## Cu₅Al₃Pt₄Ta₂Ti₂ (Fmm2)
PBEsol results
remark: doubtful: the cell and its end members may not have kept one structure
ΔH_mix relative to TiTaPt₂Al₄ (Pmm2) and TiTaPt₂Cu₄ (Pmm2): -11.87 meV per atom